First-principles data

formula	space group	theory	remark	ΔE$_{mix}$ vs. C2 SrAl$_2$O$_4$ and C2 BaAl$_2$O$_4$ [meV atom⁻¹]
Al$_4$BaO$_8$Sr	P1	GGA-PBEsol	doubtful: the cell and its end members may not have kept one structure	4.053